Computed values

| formula | space group | system | functional | remark | result |
|---|---|---|---|---|---|
| AlN | F-43m | in tension along [100], other stresses relaxed | DFT (r2SCAN) | past the first instability in r2SCAN | true tensile stress (at 52.5% tensile strain) 95.8 GPa |
| Si(110), with one H on each top Si atom | - | Cl atom (bonded to Si of the surface; one of 2 alike) of reacted Cl2 (split into 2 × Cl (on Si)), coverage 0.80 per nm² | HSE06 ΔSCF on r²SCAN+rVV10 geometries | other products may be lower | core-level Cl 2p3/2 binding energy (from the vacuum level of the adsorbate-free surface, calibrated to one measured line) 203.90 eV |
| IGZO | P2/m | vacancy-nitrogen pair (Vac$_{\mathrm{Zn}}$–N$_{\mathrm{O}}$), ordered cation arrangement, at the O site with 2 Ga and 2 Zn nearest neighbours, mean distance 2.03 Å, net magnetization 0 μB in charge state -1 and 1 μB in charge state -2, metastable structure in charge state -1 | HSE06 + one-dimensional multiphonon theory | one charge is never the lowest (negative U); a lower electronic state was found; such values missed their lab check badly, and real capture can be far faster | direct multiphonon capture cross-section at 300 K (electron capture at charge -1) 8.1e-24 cm²; direct multiphonon capture cross-section at 450 K (electron capture at charge -1) 1.9e-22 cm²; direct multiphonon capture coefficient at 300 K (electron capture at charge -1) 1.9e-16 cm³/s; activation energy of the capture cross-section near 300 K (electron capture at charge -1) 0.19 eV |
| osmium monosilicide | Pm-3m | free-standing (100) nanofilm (thickness 0.44 nm), 3-atomic-layer slab, Si termination on both surfaces, 300 K, current ∥ [010] | PBEsol on rescaled r²SCAN geometries | not checked against measurements | ballistic conductance per width (Fermi level shifted by -0.2 eV) 5.18 G₀/nm; ballistic conductance per width (Fermi level shifted by -0.1 eV) 4.40 G₀/nm; ballistic conductance per width (Fermi level shifted by +0.1 eV) 4.88 G₀/nm; ballistic conductance per width (Fermi level shifted by +0.2 eV) 4.95 G₀/nm |
| amorphous In-Zn mixed oxide with a molar In-to-Zn ratio of 1:5 | - | H atom (neighbours Zn at 1.70 Å (which has 3 O), In at 2.08 Å (5 O); nearest O at 2.86 and 2.87 Å) at an O vacancy holding one H (charge -1; as H on metal; the missing O was bonded to 2 In and 2 Zn; nearest metals Zn at 1.8 Å, In at 2.3 Å, In at 2.4 Å, Zn at 2.7 Å and Zn at 3.6 Å) | LAK on r²SCAN geometries | such values missed their lab check, which had only other elements; a learned potential made the glass; it may ionize in a larger cell; metals trap two of the electrons, and in HSE06 such forms are almost never as stable as charge +1 | quadrupole coupling C_Q of ²H 0.053 MHz; field-gradient asymmetry η 0.19 |
| gas-phase addition of HBr to OsO$_4$ to form OsO$_3$(OH)Br | - | - | PBE0-D3(BJ)//ωB97X-D3(BJ) | not checked against measurements | activation enthalpy at 298 K (from separated reactants, singlet path) 69.6 kJ/mol |
| ruthenium metal | Fm-3m | Ir solute atom at an Ru lattice site, coherent TB on (111), | DFT (r2SCAN) | not checked against measurements | segregation energy (on the site nearest the fault plane, negative if bound) 0.148 eV; segregation energy (on the lowest site near the fault, negative if bound) 0.005 eV |
| zinc-blende GaP | F-43m | Bi on P's site | hybrid DFT (HSE06) | - | highest stable charge 1 e; lowest stable charge 0.00 e |